DFT results

We ran HISS on a P_O center in ZnO (zinc monoxide) (total magnetic moment 0 μB for q = +5 and 1 μB for q = +4, metastable configuration at q = +5) (remark: it has rearranged away from the named sites; the same atoms are lower as another defect; one charge is never the lowest (negative U); an unsure charge correction; such barriers missed their lab check, and real ones can be far lower) and found that its ΔE_b for hole capture, q = +4 (classical, from potential energy curves along the configuration coordinate) is 0.09 eV.
We ran r2SCAN on an O_N-Li_Ga pair in GaN (gallium mononitride) (total spin moment of 2 μB in the +1 charge state and 1 μB in the 0 charge state) (remark: the carrier changes its orbital on the way; one charge would lose its carrier to a band; such barriers missed their lab check, and real ones can be far lower) and found that its ΔE_b for hole capture, q = 0 (classical, from potential energy curves along the configuration coordinate) is 0.12 eV.
We ran r2SCAN on a H_i-Si_N pair in β-trisilicon tetranitride (space group P6_3/m, hexagonal) (at the N site with 3 Si neighbors (average distance 1.74 Å), spin moment 1 μB in the -1 charge state and 0 μB in the -2 charge state, with the -1 charge state in a metastable structure) (remark: one charge is never the lowest (negative U); the pair isn't bound at some charges; from an extrapolated curve; such barriers missed their lab check, and real ones can be far lower) and found that its ΔE_b for hole capture, q = -2 (classical, from potential energy curves along the configuration coordinate) is 1.67 eV.
When Cu at the B position in BN (space group F-43m, No. 216) (net spin moment: 2 μB for charge 0, 1 μB for charge -1, metastable defect configuration for charge 0) is calculated with r2SCAN (remark: the carrier changes its orbital on the way; from an extrapolated curve; such barriers missed their lab check, and real ones can be far lower), the ΔE_b for hole capture, q = -1 (classical, from potential energy curves along the configuration coordinate) is 1.00 eV.
We ran HISS on a N_i center in HfZrO4 (hafnium zirconate) (space group Pc, monoclinic) (total magnetic moment 1 μB for q = +2 and 0 μB for q = +1, metastable configuration at q = +1) (remark: the host also self-traps holes; such barriers missed their lab check, and real ones can be far lower) and found that its ΔE_b for hole capture, q = +1 (classical, from potential energy curves along the configuration coordinate) is 0.05 eV and its Marcus-theory energy barrier to hole capture, initial charge +1 is 0.01 eV.
We ran r2SCAN on a F_i-v_Si pair in 4H-carborundum (h configuration on the Si sublattice, M(q = +1) = 0 μ_B, M(q = 0) = 1 μ_B) (remark: the same atoms are lower as another defect; the spin is unsure; such barriers missed their lab check, and real ones can be far lower) and found that its ΔE_b for hole capture, q = 0 (classical, from potential energy curves along the configuration coordinate) is 0.04 eV and its Marcus-theory energy barrier to hole capture, initial charge 0 is 0.04 eV.
We ran HSE06 on Ga on Zn's site next to Zn on Ga's site in InGaZnO4 (space group P2/m) (with its cations ordered, net spin 1 μB at charge +1 and 0 μB at charge 0, in a metastable form at charge 0) (remark: such barriers missed their lab check, and real ones can be far lower) and found that its classical electron capture barrier at charge +1 from the configuration coordinate diagram is 0.54 eV.
We ran HISS on a v_As-Sn_Ga pair in GaAs (gallium monoarsenide) (total spin moment of 0 μB in the 0 charge state and 1 μB in the -1 charge state) (remark: the same atoms are lower as another defect; such barriers missed their lab check, and real ones can be far lower) and found that its classical electron capture barrier at charge 0 from the configuration coordinate diagram is 0.01 eV and its electron capture barrier from Marcus theory (initial charge state 0) is 0.00 eV.